Calculations on Ti4CaSrBa2O12 (space group I4/mmm) with r²SCAN (remark: doubtful: it includes the strain energy of another functional's geometry) yield an energy relative to the composition-weighted average of BaSrTi2O6 and BaCaTi2O6 in their P4/mmm forms of 0.391 meV/atom.